Simulation summary

wurtzite GaN (P63mc), Ca-Mg pair (Ca_Ga–Mg_Ga), charge -1, spin 1/2, about Cs symmetry, nucleus: Ga with 4 N at 1.94 to 1.95 Å, 3.35 Å from the atom with the most spin | PBEsol on HSE06 geometries (remark: the isotropic part lacks core polarization) | isotropic ⁶⁹Ga hyperfine coupling a -13.2 MHz | axial ⁶⁹Ga hyperfine coupling b (A∥ = a + 2b) 0.53 MHz